Calculated properties

Compound, Space group, Case, Functional, Result
orthorhombic W2S3Te, "Imm2, no. 44", uniaxially strained by +1% along [100], PBE+D3(BJ), lattice parameter a 3.267 Å; lattice constant b 25.79 Å; lattice constant c 5.549 Å; ρ 8.404 g/cc; average nearest-neighbour interatomic distance 2.456 Å; minimum first-shell coordination distance d_min of Te 2.703 Å
monoclinic lead nickel chloride PbNiCl4, "C2/m, no. 12", under biaxial strain of -4.5% in the (100) plane, rev-vdW-DF2, lattice parameter a 11.84 Å; lattice constant b 3.568 Å; lattice constant c 6.723 Å; ρ 4.889 g/cc; average nearest-neighbour interatomic distance 2.484 Å; minimum first-shell coordination distance d_min of Ni 2.414 Å
monoclinic intermetallic Ag2In2Sn, "Cm, no. 8", -, DFT (PBEsol), "lattice parameter a 9.708 Å; lattice constant b 4.289 Å; lattice constant c 6.760 Å; ρ 8.717 g/cc; average nearest-neighbour interatomic distance 2.957 Å; ∠(a, c) of the conventional cell 130.2 deg"
trigonal TaNbCN, "P3m1, no. 156", -, DFT (PBEsol), lattice parameter a 3.010 Å; lattice constant c 5.447 Å; ρ 11.65 g/cc; average nearest-neighbour interatomic distance 2.198 Å; minimum first-shell coordination distance d_min of Nb 2.192 Å; maximum first-shell Nb–neighbour separation r_max 2.229 Å
Li2ReNi3O8, R-3m, -, PBE+U, lattice parameter a 5.933 Å; lattice constant c 14.88 Å
cubic lanthanum cobalt arsenide La6Co6As17, "I-43m, no. 217", -, DFT (PBE), lattice parameter a 10.65 Å
hexagonal hafnium titanium tungsten carbide HfTiWC, "P-6m2, no. 187", -, DFT (r2SCAN), lattice parameter a 3.075 Å; lattice constant c 14.76 Å; ρ 11.60 g/cc; average nearest-neighbour interatomic distance 2.378 Å
monoclinic PtNiGeSi, "Pm, no. 6", -, DFT (PBE), "lattice parameter a 4.993 Å; lattice constant b 3.402 Å; lattice constant c 6.709 Å; ρ 10.33 g/cc; average nearest-neighbour interatomic distance 2.422 Å; ∠(a, c) of the conventional cell 90.33 deg"